When Ti2SiGeO8 in I-4m2 is calculated with DFT (PBEsol), the elastic constant C13 is 170.6 GPa, the elastic constant C33 is 407.7 GPa, the elastic constant C44 is 95.14 GPa, the Poisson's ratio (Hill average) is 0.323, the longitudinal speed of sound in a polycrystal is 8.852 km/s and the transverse speed of sound in a polycrystal is 4.526 km/s.

We ran DFT (PBEsol) on CdZn6Se7 in R3m (+1.5% biaxial strain in the (0001) plane) and found that its mean electron mass is 0.08 electron masses.

We ran rev-vdW-DF2 on ordered Ba2.5Sr1.5CaZn in I4mm (I4mm chemical order, 29% hetero-pairs) (remark: doubtful: it includes the strain energy of another functional's geometry) and found that its energy relative to the Imm2 order is 10.42 meV/atom.

When Sr6In2O in Fm-3m is calculated with HSE06 hybrid DFT, the volume is 34 Å³ per atom.

We ran DFT (PBEsol) on K2MnF4 in I4/mmm and found that its energy of formation is -2.5 eV per atom.

When CuZnHgBSe4 in I-4 (uniaxially strained by -1% along [100]) is calculated with HSE06 hybrid DFT, the mean electron mass is 0.13 electron masses.

We ran GFN1-xTB (tight binding) on Nb8Mn in I4/mmm and found that its shear modulus (Hill average) is 38.70 GPa, its Young's modulus (Hill average) is 102.4 GPa, its elastic constant C11 is 133.4 GPa, its elastic constant C12 is 74.66 GPa, its elastic constant C13 is 78.71 GPa and its elastic constant C33 is 136.2 GPa.

We ran WC on SrP3 in C2/m (at 2 GPa) and found that its volume is 21 Å³ per atom.